PBEsol run on NbP (P-6m2) (remark: doubtful) finished: Drude ħω_p (ab-plane component) = 1.904 eV
PBEsol run on CoCuAl (P3m1) finished: Drude ħω_p (ab-plane component) = 4.634 eV, c-axis unscreened plasma energy = 5.255 eV, direction-averaged resistivity scaling figure of merit (ρ_0λ) = 9.340 10⁻¹⁶ Ω m², in-plane ρ_0 × λ (⊥ c) = 8.618 10⁻¹⁶ Ω m², ρ_0 × λ (∥ c) = 11.22 10⁻¹⁶ Ω m², Poisson's ratio from the Hill-averaged bulk and shear moduli = 0.325